[PBEsol] Mn2Pd9Y (P4/mmm, no. 123), Li on the Pd site (site 2 of 4), substituted fraction x = 1/18 (remark: not the ground state): D(E) averaged from about 0.4 eV below to about 0.4 eV above E_F = 0.678 states/eV per atom, electron spin polarization in an energy window around E_F = 7.12 %, total spin magnetic moment of the cell = 16.74 μ_B, maximum spin magnetic moment on a single atom = 3.896 μ_B
[PET-MAD-S 1.6 (machine-learned potential)] HfZrNb2Sn2 (I4mm), Sb substituting for Sn (next to 4 Hf, 4 Nb and 1 Zr), 1 in 10: substitution energy = -0.4 eV
[MACE-MPA-0 (machine-learned potential)] CdCl4K2 (C2/m, no. 12): shear modulus (VRH average) = 7.20 GPa, modulus of elasticity (Hill average) = 18.49 GPa, ν_VRH = 0.285, longitudinal sound velocity v_l (polycrystalline) = 2.955 km/s, transverse elastic wave velocity in the polycrystal = 1.621 km/s, Debye temperature from elastic constants = 175.5 K
[r²SCAN+SOC] Ca4Pt3 (R-3m, no. 166) (remark: doubtful: it includes the strain energy of another functional's geometry): formation energy from the elements = -0.8 eV/atom
[PBEsol+D3] CsRbInBr5 (Pmmm): m_e* = 0.44 m₀
[HSE06] Bi4SeY5 (I4/m, no. 87), (100) facet, 9.7 Å thick film (remark: doubtful: it includes the strain energy of another functional's geometry): surface formation energy = 0.7 J m-2
[r²SCAN+rVV10] CuGeSiTi (P4/nmm, no. 129), (100) facet, 7.2 Å thick film: surface formation energy = 2.2 J m-2
[PBEsol] Al2PAs (P1), neutral H interstitial, 32-atom cell (remark: doubtful: it relaxed to a cell whose proportions differ from the given one's by over 8%): total spin magnetic moment of the cell = 0.639 μ_B, maximum spin magnetic moment on a single atom = 0.088 μ_B
[SevenNet-0 (machine-learned potential)] CdCl4CuH8O4 (P-1, no. 2), F on the Cl site (2-fold site), substituted fraction x = 1/12: substitution energy = -1.3 eV
[mBEEF] Ge2SiSn (P1, no. 1): calculated width of the largest electronic gap close to E_F = 0.468 eV, calculated HOMO-LUMO gap = 0.468 eV
[PBEsol] C4MoTa2W (P3m1, no. 156), (11-20) facet, 7.4 Å thick film: surface formation energy = 3.4 J m-2
[r2SCAN] AsGa3InP3 (R3m, no. 160), (11-20) facet, 5.9 Å thick film: surface formation energy = 0.8 J m-2